Computed values

Si3Ge (P-4m2) with N on 0.521% of the Si sites (1.9×10²⁰ cm⁻³), ordered alloy, periodic array of neutral dopants, site beside 4 Si, at the undoped r2SCAN lattice, site symmetry m, no spin-orbit coupling by LAK on r²SCAN geometries (remark: not checked against measurements) => share of the conduction band edge on N 0.0 %, spin splitting of the conduction band edge (minority minus majority) 0.003 eV